First-principles data

BaAl$_{2}$Sn$_{2}$ (P4/nmm), (100) facet, 5.1 Å thick film by HSE06 hybrid DFT -> work function φ 3.84 eV
Ti$_{6}$TaIn$_{5}$ (Cmmm), (010) facet, 13.1 Å thick film by DFT (PBEsol) -> work function φ 4.36 eV
La2Au4Ag3 (Fmmm), (001) surface, 14.5 Å film by r2SCAN+SOC -> work function φ 3.80 eV
Au$_{2}$Pd$_{3}$Sn$_{2}$ (C2/m), (001) facet, 13.1 Å thick film by r2SCAN+SOC -> work function φ 4.63 eV
Ti$_{5}$In, (010)-cut slab, roughly 12 Å in thickness, outermost Ti sites occupied by Sc by DFT (PBEsol) -> work function φ 3.72 eV
BaCaPb (Pnma), (100) surface, 8.8 Å film by r2SCAN meta-GGA (remark: doubtful: the cells may differ in a second way, such as a distortion that only some of them made, so their differences needn't come from the stated change) -> work function φ 3.61 eV
BaAg$_{2}$Ge$_{2}$, (100)-cut slab, roughly 9 Å in thickness, outermost Ag sites occupied by Au by DFT (PBEsol) -> work function φ 3.86 eV
CuIrS$_{2}$, (11$\bar{2}$0)-cut slab, slab thickness of about 14 Å, indexed in the ordered cell, Ir atoms nearest the surface replaced with Ru by HSE06 hybrid DFT (remark: doubtful: this k-mesh is coarse for a metal) -> work function φ 4.89 eV